compound & symmetry & case & functional & result \\
\hline
CsSb5S8 & Cm & - & HSE06 with spin-orbit coupling where it matters, at 300 K & HSE06 density-of-states hole mass m$_{dh}$ 3.56 mₑ \\
Tl2SnAs2Se6 & P-3 & - & HSE06 with spin-orbit coupling where it matters, at 300 K & HSE06 density-of-states hole mass m$_{dh}$ 3.27 mₑ; density of states effective mass for electrons m$_{de}$ with the HSE06 hybrid functional 0.35 mₑ \\
Ca$_4$O$_5$Zn & No. 79 & - & HSE06 with spin-orbit coupling where it matters, at 300 K & HSE06 density-of-states hole mass m$_{dh}$ 12.46 mₑ; density of states effective mass for electrons m$_{de}$ with the HSE06 hybrid functional 0.42 mₑ \\
AsIn$_3$P$_2$ & No. 44 & carriers: holes & HSE06 with spin-orbit coupling where it matters, at 300 K & HSE06 density-of-states hole mass m$_{dh}$ 0.52 mₑ \\
O$_3$SrZn$_2$ & No. 71 & - & HSE06 with spin-orbit coupling where it matters, at 300 K & HSE06 density-of-states hole mass m$_{dh}$ 3.27 mₑ \\
RbS$_8$Sb$_5$ & No. 8 & - & HSE06 with spin-orbit coupling where it matters, at 300 K & HSE06 density-of-states hole mass m$_{dh}$ 3.20 mₑ \\
ZnInON & Pca21 & - & HSE06 with spin-orbit coupling where it matters, at 300 K & HSE06 density-of-states hole mass m$_{dh}$ 3.12 mₑ \\
GaLa$_2$N$_3$ & No. 15 & - & DFT-HSE06 & HSE06 density-of-states hole mass m$_{dh}$ 1.33 mₑ; hole Fermi surface complexity factor (HSE06) 1.5; hole mass m$_h$ along the lowest-mass direction with the HSE06 hybrid functional 0.50 mₑ; largest eigenvalue of the HSE06 hole effective mass tensor 2.40 mₑ; minimum vertical separation between the two highest valence bands near the VBM (HSE06) 0.08 eV; assured HSE06 complexity factor for holes 1.5 \\